DFT results

crystal, space group, system, theory, remark, result
carbon (C), R-3m, "neutral lattice vacancy (site 1 of 2), 36-atom cell", LDA, "doubtful: the moment doesn't fit the electron count, so bands are partly filled on this k-mesh", net spin magnetization integrated over the cell 1.295 Bohr magnetons; maximum atom-resolved spin moment 0.314 Bohr magnetons
silicon phosphide (SiP), -, sheet, r2SCAN, -, ionisation energy 6.09 eV